DFT results

[LDA] fluorite-type O2Si: energy per atom referenced to the C2/c structure = 1033 meV/atom